Computed values

With PET-OMat-S (machine-learned potential), we obtain for AlNi3Pd3Ti5 in Imm2 a ΔH_f of -0.49 eV atom⁻¹.
With PBEsol+DMFT, we obtain for cubic perovskite strontium ferrate(IV) in Pm-3m a largest screened d-shell local moment in the paramagnetic phase of 3.700 Bohr magnetons and a maximum short-time (τ = 0) d-shell moment of 3.868 Bohr magnetons.
Calculations on chromium diarsenide in Pnn2 with DFT-LDA yield a theoretical occupied-unoccupied gap of 0.000 eV.
With GGA-PBEsol, we obtain for Au3V(0001) in P6_3/mmc (6.9 Å thick film) (remark: not the ground state) a surface formation energy of 1.28 J m⁻².
With GGA-PBEsol, we obtain for ordered Sn0.5Ge3.5C(100) in I-4m2 (5.6 Å thick film) a theoretical E_g of 0.00 eV.
With HSE, we obtain for BeHgS3Zn in Imm2 a theoretical largest E_g near the Fermi energy of 2.340 eV and a theoretical occupied-unoccupied gap of 2.340 eV.
Calculations on RhTa4(110) in I4/m (15.1 Å thick film) with HSE12+SOC yield a theoretical E_g of 0.00 eV.
Calculations on Y3Zn in Cmmm with GGA-PBEsol yield a cell volume per atom of 26.5 Å^3/atom.
With rev-vdW-DF2, we obtain for a Te atom occupying a Se lattice site (site 3 of 3) in Mo3S5Se3Ti in P3m1 (1 out of 9) a density of states within about 0.4 eV of the Fermi energy of 0.171 states/eV per atom.
Calculations on C4Ta2WZr(100) in I-4m2 (8.9 Å thick film) with r²SCAN yield a surface formation energy of 1.49 J m⁻².
Calculations on GaMg8 in I4/mmm with WC yield a density of states within about 0.2 eV of the Fermi energy of 0.382 states/eV per atom.
Calculations on Ga substituting for Cu in chalcopyrite CuBSe2 in I-42d (1 in 8) with HSE (remark: doubtful: it includes the strain energy of another functional's geometry) yield an energy of substitution of 2.76 eV.
With r²SCAN, we obtain for LaNiRhSi2(100) in I-4m2 (4.1 Å thick film) an average nearest-neighbor distance of 2.397 Å, a film thickness (nucleus to nucleus) of 2.739 Å and a separation of the closest pair of atoms of 2.277 Å.
With GGA-PBEsol, we obtain for La4SeS3O4 in Cm a D_calc of 5.728 g cm⁻³, an average nearest-neighbor distance of 2.303 Å, a unit cell dimension a of 5.900 Å, a unit-cell edge length b of 13.24 Å, a cell parameter along the c axis of 5.897 Å and an angle β between the conventional lattice vectors a and c of 90.06 deg.
Calculations on La2MgNbO6(11-20) in R-3 (8.6 Å thick film) with r²SCAN yield a surface formation energy of 1.04 J m⁻².
Calculations on a neutral Al vacancy defect (next to 4 As) in AlAsInP in Pmm2 (32-atom supercell, referenced to the pure elements) with vdW-DF2 (remark: doubtful) yield a formation energy of 3.71 eV.
Calculations on Ga2In2STe3(11-20) in R3m (10.4 Å thick film) with GGA-PBEsol yield an average nearest-neighbor distance of 2.697 Å, a film thickness (nucleus to nucleus) of 9.241 Å and a separation of the closest pair of atoms of 2.276 Å.
With PET-OMat-S (machine-learned potential), we obtain for Au2CuTi in P4/mmm a ΔH_f of -0.27 eV atom⁻¹.
Calculations on the neutral Li interstitial in Mg2N2Sr in P4mm (30-atom supercell, referenced to the pure elements) with r²SCAN yield a formation energy of 1.21 eV.
With WC, we obtain for a neutral Tl interstitial in TlNiGaF6 in P312 (27-atom cell, from the pure elements) (remark: doubtful: it includes the strain energy of another functional's geometry) a formation energy of 1.12 eV.
Calculations on Al2Ni2Y(100) in I4/mmm (3.9 Å thick film) with r²SCAN yield a theoretical E_g of 0.00 eV.
With PET-OMat-S (machine-learned potential), we obtain for Ga2PtRhTi2 in P-6m2 a K_0 of 154 GPa.
Calculations on Al substituting for Zn (next to 8 Hf, 1 Pt and 5 Zn) in Hf5PtZn4 in P4/mmm (1 in 16) with r²SCAN yield an energy of substitution of -0.08 eV.
Calculations on ordered Hf0.75Zr0.25O2 in I-42m with r²SCAN yield a unit cell dimension a of 5.067 Å and a cell parameter along the c axis of 10.42 Å.
With WC, we obtain for As2Ni8Sn(001) in P-1 (18.0 Å thick film) a WF of 4.74 eV.
With r2SCAN+D3(BJ), we obtain for AuLaS2(010) in C2/m (11.5 Å thick film) a surface formation energy of 0.69 J m⁻².
With HSE, we obtain for HfZr3CN3 in P4mm a theoretical E_g of 0.00 eV.
With BLYP, we obtain for AuIn2Pd8(001) in Immm (12.0 Å thick film) a density of states within about 0.2 eV of the Fermi energy of 0.686 states/eV per atom.
Calculations on C2CoLa(010) in Amm2 (11.3 Å thick film) with r²SCAN yield an average nearest-neighbor distance of 1.835 Å, a film thickness (nucleus to nucleus) of 9.975 Å and a separation of the closest pair of atoms of 1.305 Å.
With r²SCAN, we obtain for Ge2Pt3 in Cmcm a unit cell dimension a of 3.479 Å, a unit-cell edge length b of 12.24 Å and a cell parameter along the c axis of 7.600 Å.
Calculations on a neutral Ar interstitial in CdI3 in C2 (32-atom cell) with r²SCAN yield a maximum atomic displacement in the host lattice of 1.162 Å.
Calculations on CGe2Si7 in Imm2 with PET-MAD-S 1.6+D3(BJ) (machine-learned potential) yield a Voigt–Reuss–Hill shear modulus of 63.54 GPa, a polycrystalline Young's modulus (Hill) of 157.0 GPa, a ν_H of 0.235 and an empirically estimated Vickers hardness of 9.595 GPa.